| crystal | symmetry | functional | elastic stiffness C11 [GPa] | elastic stiffness C12 [GPa] | elastic stiffness C13 [GPa] | elastic stiffness C22 [GPa] | elastic stiffness C23 [GPa] | elastic stiffness C33 [GPa] |
|---|---|---|---|---|---|---|---|---|
| BaLaPd2 | P2_1/m | r2SCAN | 60.2 | 42.2 | 28.6 | 59.6 | 41.4 | 67.3 |